{"formula": "Sr3V2O8 (0001) on top of RuAl2 (001)", "xc": "r²SCAN+rVV10", "work of separation [J/m²]": 0.70, "shortest distance across [Å]": 1.89, "interface dipole [eV]": -3.69}
{"formula": "ThN (111) on top of Cr3Si (111)", "xc": "r²SCAN+rVV10", "work of separation [J/m²]": 4.12, "shortest distance across [Å]": 2.87, "contact potential [eV]": -0.92}
{"formula": "S_Si at the PtSi(001)/Si(001) interface", "case": "0.84×10¹⁴ per cm²", "xc": "HSE06", "remark": "another sort of site lies lower; an idealized interface; the same calculation in r2SCAN failed its lab check", "electron barrier [eV]": 0.59, "hole barrier [eV]": 0.56}
{"formula": "Pmn21 Cu2ZnSiS4(110) on Fm-3m SnTe(100)", "xc": "r²SCAN+rVV10", "work of separation [J/m²]": 0.32, "shortest distance across [Å]": 2.66, "interface dipole [eV]": 0.68}